Simulation summary

| compound | symmetry | method | calculated band gap E$_{g}$ [eV] |
|---|---|---|---|
| grossite CaAl$_{4}$O$_{7}$ | - | DD-RSH-CAM | 8.3 |
| InSb$_{2}$Se$_{3}$ | P-3m1 | HSE06 | 0.2 |
| ordered Hf$_{0.5}$Zr$_{0.5}$O$_{2}$ | P-4m2 | HSE06 | 6.0 |
| BaSrHfZrO$_{6}$ | F-43m | G0W0 with spin-orbit coupling | 5.5 |